Simulation summary

We ran r2SCAN on HSE06 geometries on Cu(Zn)–Si(Zn) in zinc monoxide (ZnO) (charge +2, spin 1/2, about C1 symmetry, nucleus: Zn with 4 O at 1.96 to 2.00 Å, 3.18 Å from the atom with the most spin) (remark: the isotropic part lacks core polarization) and found that its a_iso(⁶⁷Zn) is 0.28 MHz and its b(⁶⁷Zn) (hyperfine convention A∥ = a + 2b) is 1.18 MHz.